1. ruthenium monosilicide (RuSi) in #221, Ru_Si–V_Si defect complex: r²SCAN (remark: this method missed its lab check on diffusion in compounds; uses lower magnetic states in which it wasn't relaxed) effective energy of formation of the defect at 300 °C, stoichiometric crystal 4.99 eV
2. intermetallic ZrAl in #63, V_Zr–V_Al complex: r²SCAN (remark: this method missed its lab check on diffusion in compounds; uses lower magnetic states in which it wasn't relaxed) effective energy of formation of the defect at 300 °C, stoichiometric crystal 4.50 eV
3. Al adatom on Al-terminated θ-CuAl2(211), ideal cut, lowest-energy termination: GGA-PBEsol (remark: not checked against measurements; this ideal face wouldn't be stable in equilibrium) E_f^eff at 300 °C (relative to stoichiometric bulk) 0.17 eV
4. rhodium monosilicide (RhSi) in #62, rhodium vacancy (V_Rh): r²SCAN (remark: this method missed its lab check on diffusion in compounds) effective energy of formation of the defect at 300 °C, stoichiometric crystal 2.16 eV
5. zirconium adatom on the silicon-terminated (021) face of C49-phase ZrSi2, top atoms shifted to the lowest form found in the cut's own cell: GGA-PBEsol (remark: not checked against measurements; uses lower magnetic states in which it wasn't relaxed) E_f^eff at 300 °C (relative to stoichiometric bulk) 1.95 eV
6. intermetallic Ru2Al3 in #139, native aluminum interstitial (Al_i): r²SCAN (remark: not checked against measurements; uses lower magnetic states in which it wasn't relaxed) effective energy of formation of the defect at 300 °C, stoichiometric crystal 5.29 eV
7. intermetallic Al3Lu in #221, V_Al–V_Lu complex: r²SCAN (remark: this method missed its lab check on diffusion in compounds) effective energy of formation of the defect at 300 °C, stoichiometric crystal 2.64 eV
8. extra Ca atom adsorbed on the terminating Ca/Si layer of CrB-type CaSi(001), ideal cut: RPBE (remark: not checked against measurements; this ideal face wouldn't be stable in equilibrium) E_f^eff at 300 °C (relative to stoichiometric bulk) 0.48 eV
9. the Al vacancy on Al/Rh-terminated CsCl-type RhAl(211), ideal cut: RPBE (remark: not checked against measurements; this ideal face wouldn't be stable in equilibrium) E_f^eff at 300 °C (relative to stoichiometric bulk) 1.03 eV
10. intermetallic Al3Y in #194, Y_Al–V_Al defect complex: r²SCAN (remark: this method missed its lab check on diffusion in compounds) effective energy of formation of the defect at 300 °C, stoichiometric crystal 3.63 eV
11. surface V_Si on PdSi(100) (MnP prototype, Si termination), ideal cut: RPBE (remark: not checked against measurements; another, rearranged cut of this plane is lower; this ideal face wouldn't be stable in equilibrium) E_f^eff at 300 °C (relative to stoichiometric bulk) 0.03 eV
12. Al4Ca in I4/mmm, Al vacancy: r²SCAN (remark: this method missed its lab check on diffusion in compounds) effective energy of formation of the defect at 300 °C, stoichiometric crystal 0.67 eV
13. the Zr vacancy on Al-terminated D023 Al3Zr(110), ideal cut, lowest-energy termination: RPBE (remark: not checked against measurements; its lowest form is Al vacancy plus Al on Zr's site) E_f^eff at 300 °C (relative to stoichiometric bulk) 1.72 eV
14. tantalum disilicide (TaSi2) in #180, V_Ta–V_Si complex: r²SCAN (remark: this method missed its lab check on diffusion in compounds) effective energy of formation of the defect at 300 °C, stoichiometric crystal 3.93 eV
15. Mo vacancy on Al/Mo-terminated A15 Mo3Al(100), ideal cut, lowest-energy termination: r²SCAN (remark: not checked against measurements; may include the magnetism of the slab's underside; uses lower magnetic states in which it wasn't relaxed; this ideal face wouldn't be stable in equilibrium) E_f^eff at 300 °C (relative to stoichiometric bulk) 1.05 eV
16. vanadium disilicide (VSi2) in #180, Si–vacancy pair on the V sublattice: RPBE (remark: the same calculation in r2SCAN missed its lab check on diffusion in compounds; uses lower magnetic states in which it wasn't relaxed) effective energy of formation of the defect at 300 °C, stoichiometric crystal 4.81 eV
17. titanium monosilicide (TiSi) in #62, V_Ti–V_Si complex: GGA-PBEsol (remark: the same calculation in r2SCAN missed its lab check on diffusion in compounds) effective energy of formation of the defect at 300 °C, stoichiometric crystal 3.99 eV
18. atomic Zr adsorbed on the Si/Zr-terminated (001) facet of ZrSi (structure type CrB), ideal cut: GGA-PBEsol (remark: not checked against measurements; its lowest form is Zr on Si's site plus Si adatom; this ideal face wouldn't be stable in equilibrium) E_f^eff at 300 °C (relative to stoichiometric bulk) 1.58 eV
19. OsSi in Pm-3m, Si vacancy: r²SCAN (remark: this method missed its lab check on diffusion in compounds; uses lower magnetic states in which it wasn't relaxed) effective energy of formation of the defect at 300 °C, stoichiometric crystal 0.89 eV
20. nickel monosilicide (NiSi) in #62, nickel vacancy (V_Ni): RPBE (remark: the same calculation in r2SCAN missed its lab check on diffusion in compounds) effective energy of formation of the defect at 300 °C, stoichiometric crystal 1.22 eV
21. Ni adatom on Al/Ni-terminated D513 Ni2Al3(01-11), ideal cut, lowest-energy termination: r²SCAN (remark: not checked against measurements; a lower form of the defect may exist; uses lower magnetic states in which it wasn't relaxed; this ideal face wouldn't be stable in equilibrium) E_f^eff at 300 °C (relative to stoichiometric bulk) 1.34 eV
22. intermetallic Al2Ca in #227, Ca_Al–V_Al defect complex: r²SCAN (remark: this method missed its lab check on diffusion in compounds) effective energy of formation of the defect at 300 °C, stoichiometric crystal 3.04 eV
23. cobalt monosilicide (CoSi) in #198, native silicon interstitial (Si_i): RPBE (remark: not checked against measurements; its lowest form is Si on Co's site plus Co interstitial) effective energy of formation of the defect at 300 °C, stoichiometric crystal 5.82 eV, complex binding energy (Si on Co's site and Co interstitial, positive means attraction) 1.92 eV
24. atomic Si adsorbed on the Lu/Si-terminated (001) facet of LuSi (structure type CrB), ideal cut: r²SCAN (remark: not checked against measurements; this ideal face wouldn't be stable in equilibrium) E_f^eff at 300 °C (relative to stoichiometric bulk) -0.07 eV